First-principles data

formula & symmetry & system & functional & remark & result \\
\hline
a single W adatom on bare tetragonal W2N(001), of the β-Mo2N type & - & - & RPBE & the same calculation in r2SCAN+rVV10 missed its lab check on barriers; the adatom is metastable, as it's lower once it enters or rearranges the surface; it may sink or react before it hops; the surface is metastable, as it has a lower form & hopping diffusion barrier in the easiest direction 1.312 eV \\
Si0.5Ge0.5(100)-(2×1), with one H on each dimer atom & - & etch step (*Ge)2(*SiH)Ge(OH) + H2O(g) → (*Ge)(*SiH)Ge(OH)2 + *GeH (H2O breaking the Ge-Ge back bond), 1.22 nm² cell & HSE06-D3(BJ)//r2SCAN+rVV10 & not checked against measurements; one random arrangement of the alloy & adsorption energy before reaction (negative if bound) -0.45 eV; reaction energy (from the separated reactants to the product) 0.50 eV \\
a-InGaZnO$_4$ (low density, 4.75 g/cc) & - & In atom (bonded to 4 O at 2.05 to 2.07 Å), defect-free, quenched sample 2 & r2SCAN meta-GGA & such values missed their lab check, which had only other elements; a learned potential made the glass & quadrupole coupling C_Q of ¹¹⁵In 126 MHz; field-gradient asymmetry η 0.84 \\
polar o-phase (Pca21) ZrO$_2$ (111) film with 5 layers of metal ions and vacuum on both sides & - & polar axis c, at -1.5% biaxial strain, with 1 × (OH⁻ added on the positive face and H⁺ added on the negative face) per 44 Å² cell & r2SCAN+rVV10 & not checked against measurements & surface energy (mean of both faces, relative to the equally strained crystal and free H2O at 0 K) 1.08 J/m²; energy relative to the bulk monoclinic (P21/c) phase without strain and free H2O at 0 K 353.3 meV per cation; energy of the equally strained crystal that it was cut from relative to the bulk monoclinic (P21/c) phase without strain 53.5 meV per cation; energy change from the bare film (per pair of charges put on the faces, taking up H2O, negative if favorable) -2.550 eV \\
bulk AlF$_3$ crystal & R-3c & etch reaction AlF3(s) + THF(g) → AlF3(THF)(g) & RPBE//r2SCAN+rVV10 & only r2SCAN+rVV10 has a lab check's verdict & overall reaction energy per atom removed 0.57 eV \\
hexagonal layered GaN with the atomic layers fixed flat & - & clamped to the wurtzite phase's (0001) plane at +1% biaxial strain & DFT (PBEsol) & not checked against measurements & lattice constant a 3.214 Å; lattice constant c 4.968 Å \\
amorphous gallium-zinc oxide (2:1 Ga:Zn) & - & Zn atom (neighbours O at 1.88, 1.92, 2.00 and 2.12 Å; nearest metal Ga at 2.81 Å; 7.08 Å from the defect) at an O vacancy holding one H (charge 0; as H on metal; the missing O was bonded to 2 Ga and 1 Zn; nearest metals Zn at 1.8 Å, Ga at 1.8 Å, Ga at 2.4 Å, Ga at 3.0 Å and Ga at 3.3 Å) & r2SCAN meta-GGA & a learned potential made the glass; this form is never the stable one in HSE06 & net s spin on the atom (in its PAW sphere) 0.004 electrons; net p spin on the atom (in its PAW sphere) 0.003 electrons; net d spin on the atom (in its PAW sphere) 0.001 electrons \\
Co_Al at the Σ5 (310)[001] STGB of CsCl-type RuAl & - & one solute atom per 0.84 nm² & RPBE & not checked against measurements; the host has moments that may be an artifact & Rice-Wang change in the work of separation per solute atom (negative if embrittling) (solute at its most stable site on either fracture surface) 0.28 eV \\